DFT results

| crystal | symmetry | system | method | remark | equilibrium activation energy of diffusion by Pd vacancies, from its most stable site (Pd-rich) [eV] | equilibrium activation energy of diffusion by Pd vacancies, from its most stable site (Si-rich) [eV] |
|---|---|---|---|---|---|---|
| Pd2Si | P-62m | dissolved Zr, rich limits set by the pure elements or spontaneous vacancies, ignoring other compounds | optB86b-vdW on r2SCAN geometries | the same calculation in r2SCAN missed its lab check; this route is in doubt | 4.18 | 1.96 |